Simulation summary

orthorhombic Ni7Pt3 (space group Pmm2), (110) facet, t_film = 8.4 Å | LDA | near-Fermi-level density of states (DOS, window half-width ≈ 0.2 eV) 1.817 states/eV per atom | spin polarization near the Fermi level -64.15 % | maximum site-projected spin moment 0.776 μ_B
tetragonal B2Ta2W (space group P4/mbm), (100) facet, t_film = 15.2 Å | r2SCAN+SOC | near-Fermi-level density of states (DOS, window half-width ≈ 0.2 eV) 0.345 states/eV per atom
monoclinic Pd8Pt2Sn (space group C2/m), (001) facet, t_film = 5.9 Å | optB88-vdW | near-Fermi-level density of states (DOS, window half-width ≈ 0.2 eV) 1.440 states/eV per atom
rhombohedral Pt4Rh (space group R-3m) | r2SCAN+rVV10+SOC | near-Fermi-level density of states (DOS, window half-width ≈ 0.2 eV) 1.634 states/eV per atom
LaYRuCu (space group F-43m), (110) surface, 7.3 Å film | vdW-DF3-opt1 | near-Fermi-level density of states (DOS, window half-width ≈ 0.2 eV) 0.748 states/eV per atom
tetragonal Sn2YZn (space group P4/nmm), (100) facet, t_film = 6.5 Å | PBEsol | near-Fermi-level density of states (DOS, window half-width ≈ 0.2 eV) 0.801 states/eV per atom
Au3CuIn, (100)-oriented film, thickness t ≈ 8 Å (ordered-cell indices), Ga substitution at the outermost In sites | HSE06 | near-Fermi-level density of states (DOS, window half-width ≈ 0.2 eV) 0.264 states/eV per atom
NbMoO4 (space group I-4m2), (100) surface, 4.0 Å film | r2SCAN | near-Fermi-level density of states (DOS, window half-width ≈ 0.2 eV) 0.490 states/eV per atom